First-principles data

the reaction Ni(tmeda)Cl2* → Ni(CH3N(CH3)CH2CHN(CH3)CH3)Cl2* + H* on Al/Ni-terminated NiAl(110) precovered with 11.0 H per nm², 1.64 nm² cell, tmeda: tetramethylethylenediamine by rev-vdW-DF2 (remark: this method missed its lab check on clean surfaces' barriers; the surface itself rearranges) -> barrier height from the adsorbed reactant to the transition state 2.70 eV, transition-state energy referenced to the vapour-phase reactant 0.90 eV, ETS(covered) − ETS(clean), both relative to the gas phase 0.35 eV
dissociation step *IrCl(CO)3 → *IrCl(CO)2 + *CO on B/Ir(111) with 21.3 B atoms per nm² already on the surface, lateral cell area: 1.03 nm² by RPBE//rev-vdW-DF2 (remark: the surface itself rearranges; an adsorbed state may be short-lived; the barrier may be too high, as the path starts above the reactants' lowest state; the search may have missed a lower arrangement of the layer) -> barrier height from the adsorbed reactant to the transition state 0.56 eV
the reaction TiF3* → TiF2* + F* on Si/Ti-terminated C54-TiSi2(131) (axes a < b < c) by optB88-vdW//rev-vdW-DF2 (remark: the same calculation in rev-vdW-DF2 missed its lab check) -> barrier height from the adsorbed reactant to the transition state 1.03 eV
Si2H6* dissociation to 2 SiH3* on the Si termination of NbSi2(10-12), precovered with 6.5 Br per nm², lateral cell area: 1.53 nm² by optB88-vdW//rev-vdW-DF2 (remark: the same calculation in rev-vdW-DF2 missed its lab check on clean surfaces' barriers; the surface itself rearranges; an adsorbed state may be short-lived; the layer rearranges into a higher form than its reference, and a lower one may exist; only an estimate, as no saddle converged) -> barrier height from the adsorbed reactant to the transition state 1.82 eV